a-HfO2 (6.7 OH/nm²), surface Hf atom (bonded to 6 O, and to N of the adsorbate; 3.3 Å below the adsorbate-free surface's top heavy atom) beside intact adsorbed 1,2,4-triazole, 0.84 nm⁻² coverage | r2SCAN+rVV10 (remark: one small patch, and a learned potential made the glass) | min. Hf-O bond distance 2.01 angstrom | Hf-O bond length (max) 2.28 angstrom | hafnium–nitrogen bond distance to the adsorbate 2.46 angstrom
the gas-phase dissociative electron attachment e⁻ + CCl2I2 → CClI2 + Cl⁻ | PBE0-D3(BJ)//ωB97X-D3(BJ) (remark: not checked against measurements) | thermochemical onset at 0 K -0.79 eV
Al2Y in Fd-3m, #227, anti-site disordering, long-range order parameter S = 0.76, with 1 fully ordered and 0 fully disordered | PBEsol | minimum interatomic distance r_min for Y-Y pairs 2.79 angstrom | shortest Y–Al distance 2.79 angstrom | minimum interatomic distance r_min for Al-Al pairs 2.53 angstrom
Cu in Fm-3m, #225, (111)[11-2] shear at a constant hydrostatic pressure of 4 GPa, other stress components relaxed, stress and strain relative to the hydrostatic state | r2SCAN | interatomic distance of the Cu-Cu neighbours stretched most by the load at 0% strain in shear 2.507 angstrom | interatomic distance of the Cu-Cu neighbours stretched most by the load at 1.4% strain in shear 2.522 angstrom | interatomic distance of the Cu-Cu neighbours stretched most by the load at 3.5% strain in shear 2.543 angstrom | interatomic distance of the Cu-Cu neighbours stretched most by the load at 7% strain in shear 2.581 angstrom | interatomic distance of the Cu-Cu neighbours stretched most by the load at 10.5% strain in shear 2.618 angstrom | interatomic distance of the Cu-Cu neighbours stretched most by the load at 12.2% strain in shear 2.637 angstrom
amorphous Al2O3 with 0.9 HF nm⁻² adsorbed on the clean surface, 1.11 nm² slab cell | r2SCAN+rVV10 (remark: a rebuilt layer, which a real surface needn't reach; one patch of a glass that a learned potential made) | average Bader charge, before surface modification, on surface Al atoms that receive 1 added F 2.56 e | mean Bader charge of surface Al bonded to 1 added F, after modification 2.60 e | starting mean length of the surviving Al–O back bonds at surface Al to which 1 added F will be bonded 1.725 angstrom | average length of the unbroken Al–O back bonds after surface modification, for surface Al atoms with 1 added F attached 1.773 angstrom
gas-phase reaction MoOF4 + SiCl(OSiH3)3 → Mo(OSi(OSiH3)3)ClF4, second reactant: a molecular model of a chloride; surface modeled: silica | ωB97X-D3(BJ) | Mo Hirshfeld charge (product) 1.06 e | Hirshfeld charge of the reaction-site Si atom in the product 0.63 e
gas-phase protolysis Mo(N(CH3)2)4 + CH3OH → Mo(N(CH3)2)3(CH3O) + HN(CH3)2 | ωB97X-D3(BJ) | distance between the newly bonded Mo and O atoms in the first product 1.90 angstrom | Mayer's bond order for the new molybdenum-oxygen bond in the first-listed product 0.90 | Hirshfeld partial charge on the Mo atom of the first product 0.67 e | new H–N bond length in the second product 1.01 angstrom | MBO(H–N) for the new bond in the second product 0.98
wurtzite AlN with 16.7% Ca and 16.7% Ti on the cation sublattice, (0001) layer biaxially strained by -1%, one quasi-random Al32Ca8Ti8N48 structure, one polar domain | r2SCAN (remark: not checked against measurements) | elastic modulus C11 297 GPa | elastic modulus C12 139 GPa | elastic modulus C13 114 GPa | elastic modulus C33 261 GPa | elastic modulus C44 80 GPa
Ir(cyclo[CH2CHCHCHCHCH])(MeCp) adsorbed on Ir(211) | rev-vdW-DF2 (remark: a pose with a barely broken bond is lower; some starts fell apart, so it may be short-lived) | net charge of the adsorbed species by Bader analysis -0.17 e | Δφ on adsorption at 1.82 nm² per adsorbate -1.12 eV | upper end of the adsorbate's harmonic vibrational spectrum 3085 cm⁻¹
second intermediate in the aqueous cleavage of the Si-O bond of SiF3-OH by acid hydrolysis with H3O⁺, 3 further explicit waters, etchant at 1 mol/L, associative path; at this point: adduct | B3LYP-D4/C-PCM | d(Si–O) for the bond to the leaving group 1.873 angstrom
breakup of surface-bound TiBr3 into surface-bound TiBr2 and Br fragments on (021)-oriented, Si-terminated C49 TiSi2 (crystal axes chosen so that a < c < b) | harmonic transition-state theory on optB88-vdW//rev-vdW-DF2 (remark: the same calculation in rev-vdW-DF2 missed its lab check on barriers) | log10 of the reverse reaction rate per site in s⁻¹ at unit coverages and 300 °C 6.8
pair of neutral K and Cu atoms in vacuum, lowest state found, referenced to the free atoms | scalar-relativistic ωB97M-V (remark: not checked against measurements) | interaction energy at a separation of 0.2 Å 10318.5 eV | interaction energy at a separation of 0.25 Å 6360.2 eV | interaction energy at a separation of 0.3 Å 4085.2 eV | interaction energy at a separation of 0.35 Å 2750.2 eV | interaction energy at a separation of 0.4 Å 1939.2 eV | interaction energy at a separation of 0.45 Å 1418.4 eV
gas-phase electron-impact dissociative ionization SiCl2(C2H4) + e⁻ → Cl⁺ + SiCl(C2H4) + 2e⁻ | CCSD(T)//ωB97X-D3(BJ) (remark: not checked against measurements) | thermochemical onset at 0 K 17.49 eV
wurtzite-structure Zn0.67Mg0.33O with 8.33% cation-site occupancy by yttrium and 4.17% charge-compensating metal-site vacancies, zero stress, single Zn26Mg16Y4O48 SQS, monodomain state | r2SCAN+rVV10 (remark: this method missed its lab check) | d33 23.3 pm/V | d31 -10.7 pm/V | d15 -14.0 pm/V | film piezoelectric modulus d33,f under substrate clamping, along c 9.89 pm/V
Ge-on-In substitutional defect near the amorphous HfO2/amorphous In2O3 heterointerface, 3.1 Å into the a-In2O3 from interface 1 | HISS (remark: one site in one model; includes a wider rearrangement of the stack; the same calculation in HSE06 missed its lab check) | +3/+1 CTL referenced to the VBM of amorphous In2O3 1.90 eV
TiAl in P4/mmm, O trapped at a vacancy of Ti, O next to 2 Al and 3 Ti, including the vacancy's formation, O taken from H2O with release of H2, removed Ti referred to the pure element | r2SCAN (remark: not checked against measurements; run without spin, though r2SCAN would give the crystal moments) | dissolution energy neglecting zero-point vibrations 0.40 eV | zero-point-corrected energy of solution ΔE_sol 0.17 eV
Pca2_1 Hf0.5Zr0.5O2 (101) slab in vacuum (8 cation layers), adsorbed NH2⁻/H⁺ pairs at 1 per 37 Å² (anion on the positive face, cation on the negative), alternately stacked Hf and Zr planes, polar direction parallel to c | r2SCAN+rVV10 (remark: not checked against measurements) | mean cation Bader charge QB in cation layer 7 from the positively polarised surface 2.67 e | mean cation Bader charge QB in cation layer 8 from the positively polarised surface 2.60 e
the gas-phase reaction AlCl3 + HF → AlFCl2 + HCl | transition-state theory on PBE0-D3(BJ) (remark: not checked against measurements; the saddle lies below the separated products; the reactants first form a complex; the barrier from the reactants' complex may be much higher) | log10 of the pseudo-first-order rate coefficient (s⁻¹) at 400 °C under 100 Pa of the co-reactant 6.5
gaseous AcOH⁺, doublet, cation of: acetic acid | ωB97X-D3(BJ) | Hirshfeld fragment charge q(CH3) 0.33 e | stockholder (Hirshfeld) charge on the C atom that carries no H 0.31 e | Hirshfeld fragment charge q(OH) 0.24 e | stockholder (Hirshfeld) charge on the O atom that carries no H 0.12 e | integrated spin density on the CH3 fragment (Hirshfeld partitioning) 0.09 | net Hirshfeld spin on the carbon centre with no bonded hydrogen neighbours 0.04
Si (Fd-3m) with N on 3.12% of the Si sites (1.5×10²¹ cm⁻³), periodic array of neutral dopants, at the undoped r2SCAN lattice, site symmetry 3m, no spin-orbit coupling | TASK on r2SCAN geometries (remark: not checked against measurements; another form is close in energy, and other methods may prefer it) | shift due to doping of the lowest-energy minority-spin level arising from the splitting of the valence band maximum (VBM) -0.127 eV | minority-spin spectral weight of the lowest VBM sublevel 56 % | energy of the second-lowest minority-spin VBM-derived level relative to the undoped VBM -0.004 eV | share of the valence-band-edge spectral weight in its second-lowest split component (minority spin) 24 %
amorphous In-Ga-Zn-O (In:Ga:Zn = 2:2:1), In atom (bonded to 5 O at 2.04 to 2.28 Å), non-defective cell, melt-quench realization 4 | r2SCAN with semicore states (remark: such values missed their lab check, which had only other elements; a learned potential made the glass) | nuclear quadrupole interaction constant C_Q(¹¹⁵In) -247 MHz
polar orthorhombic (Pca21) Hf0.5Zr0.5O2 with Sc on 3.12% of the cation sites and Ta on 3.12% of the cation sites, stress-free, one quasi-random Hf15Zr15ScTaO64 cell, uniform polarization reversal with the polar and spacer layers swapping roles | r2SCAN+rVV10 (remark: not checked against measurements; another path to the same state is lower) | ferroelectric switching energy barrier 90.9 meV per formula unit
Gd-doped, O-deficient tetragonal HfO2 (P42/nmc) with Gd on 6.25% of cation sites and compensating vacancies on 1.56% of O sites, stress-free, Hf30Gd2O63 SQS supercell, one configuration | r2SCAN+rVV10 (remark: this method missed its lab check) | energy relative to the polar orthorhombic Pca2_1 phase 40.4 meV per formula unit
β-Si3N4(0001) with 6.0 NH2 and 6.0 NH per nm², etch step (*N)2(*NH)SiF + HF(g) → (*N)2SiF2···*NH2 (HF adding across the Si-N back bond (to *NH); biaxially strained by +2%), 1.56 nm² cell | transition-state theory on HSE06-D3(BJ)//r2SCAN+rVV10 with a ωB97M-V cluster correction (remark: r2SCAN+rVV10 missed its lab check on barriers) | log₁₀ of the barrier-crossing rate (s⁻¹ per free site) from the gas phase at 25 °C and 1 Torr -9.8 | log₁₀ of the barrier-crossing rate (s⁻¹ per free site) from the gas phase at 250 °C and 1 Torr -4.6 | log₁₀ of the barrier-crossing rate (s⁻¹ per free site) from the gas phase at 600 °C and 1 Torr -1.9 | log₁₀ of the surface reaction rate constant k (s⁻¹) from the adsorbed state at 25 °C -7.6 | log₁₀ of the surface reaction rate constant k (s⁻¹) from the adsorbed state at 250 °C 0.6 | log₁₀ of the surface reaction rate constant k (s⁻¹) from the adsorbed state at 600 °C 4.8
the reaction CH3NC(CH3)NCH2* → CH3CNCH3* + CH2N* on Al/Sc-terminated Al3Sc(111) | RPBE//rev-vdW-DF2 | ETS − EIS, with the adsorbed reactant as initial state 1.08 eV | transition-state energy referenced to the vapor-phase reactant -0.62 eV
gaseous NHEt, name: ethylaminyl radical | ωB97X-D3(BJ) | Hirshfeld fragment charge q(CH3) 0.01 e | Hirshfeld fragment charge q(CH2) 0.06 e | Hirshfeld fragment charge q(NH) -0.07 e | integrated spin density on the CH3 fragment (Hirshfeld partitioning) 0.01 | integrated spin density on the CH2 fragment (Hirshfeld partitioning) 0.14 | integrated spin density on the NH fragment (Hirshfeld partitioning) 0.85
wurtzite GaN in P63mc, Mo on Ga's site, charge +3, no free-carrier scattering, 1e20 defects/cm³, averaged over directions | r2SCAN + T-matrix and Boltzmann transport (remark: this method missed its lab check on dopants that give free carriers; the defect's scattering is probably a little low) | lattice thermal conductivity κL at room temperature including only the force-constant perturbation of the defect 127 W m⁻¹ K⁻¹
gas-phase dissociative electron attachment e⁻ + AlMe2(dmae) → AlMe(dmae)⁻ + CH3, dmae: 2-dimethylaminoethoxo | ωB97M-V//ωB97X-D3(BJ) (remark: not checked against measurements) | thermochemical onset at 0 K 3.39 eV
F-terminated Ge dangling bond (Ge2O≡Ge-F) near the HfO2/Ge(001) interface, 0.3 Å into the germanium from its lower (001) interface with HfO2 (interface 2) | r2SCAN (remark: one site in one model; shallow levels aren't counted; a lower structure may be missing) | q for all EF within the Ge band gap 0.00 e
zinc blende Ge0.5Si0.5, Re(Si), atoms exchanged with reservoirs of the pure elements | rev-vdW-DF2 with HSE06 band edges (remark: not checked against measurements) | defect formation energy at mid-gap 3.24 eV | favoured charge state with the Fermi energy at the middle of the band gap -1 e
amorphous In2O3, In atom (bonded to 6 O; to 5 O without the defect; 3.74 Å from the defect) at interstitial H (charge +1; as a hydroxyl; nearest metals In at 2.5 Å, In at 2.6 Å, In at 2.7 Å, In at 2.7 Å and In at 2.7 Å) | HSE06 on r2SCAN geometries (remark: such values missed their lab check, which had only other elements; a learned potential made the glass) | nuclear quadrupole interaction constant C_Q(¹¹⁵In) -174 MHz
gas-phase dissociative electron attachment e⁻ + IrCp(CO)(NH3) → IrCp(CO)⁻ + NH3 | r2SCAN-D4//ωB97X-D3(BJ) (remark: not checked against measurements) | thermochemical onset at 0 K -0.18 eV